Computed values

Q: What does r²SCAN give for the (221) surface of Mn2FeB2 (manganese iron boride) (P4/mbm, tetragonal)?
A: The surface energy is 2.90 J m⁻².

Q: What does r²SCAN give for the (110) surface of MnCu2Ag intermetallic (Fm-3m, cubic)?
A: The surface energy is 1.37 J m⁻².